HSEsol predicts that Sn incorporated on the Al sublattice (site 3 of 3) in Ag4Al3 (space group I4mm, #107) (1 in 15) has a density of states within about 0.4 eV of the Fermi energy of 0.293 states/eV per atom.
HISS predicts that Mn incorporated on the Pt sublattice in A15 Cr3Pt (1 in 8) (remark: doubtful: the cells may differ in a second way, such as a distortion that only some of them made, so their differences needn't come from the stated change) has a density of states within about 0.4 eV of the Fermi energy of 0.633 states/eV per atom.
r2SCAN meta-GGA predicts that Pt incorporated on the Ir sublattice in Hf2IrAl3 (space group P6_3/mmc, #194) (1 in 6) has a density of states within about 0.4 eV of the Fermi energy of 0.742 states/eV per atom.
r2SCAN meta-GGA gives a neutral Si-on-Pd antisite (11-fold site) in YPd5Si (space group P4/mmm) (28-atom cell) a density of states within about 0.4 eV of the Fermi energy of 0.287 states/eV per atom.
r2SCAN-L gives Cu incorporated on the Li sublattice in Li2MgIn (space group Fm-3m, #225) (1 in 16) a density of states within about 0.4 eV of the Fermi energy of 0.286 states/eV per atom.
DFT (PBEsol) gives a neutral Fe-on-Pd antisite (site 3 of 3) in FePd3 (space group I4/mmm) (32-atom cell) a density of states within about 0.4 eV of the Fermi energy of 0.868 states/eV per atom, an electron spin polarization in an energy window around E_F of -44.53 %, a net spin magnetic moment per cell of 36.06 Bohr magnetons and a highest spin magnetic moment among all atomic sites of 3.308 Bohr magnetons.
TM predicts that a neutral Pd vacancy (next to 8 Pd and 4 Ti) in ScTiPd6 (space group P4/mmm, #123) (32-atom cell) (remark: doubtful) has a density of states within about 0.4 eV of the Fermi energy of 0.492 states/eV per atom.
r2SCAN+rVV10 gives neutral antisite Ti on the Al sublattice (next to 8 Al and 4 Ti) in Ti4Al5 (space group I4/mmm, #139) (27-atom cell) a density of states within about 0.4 eV of the Fermi energy of 0.785 states/eV per atom.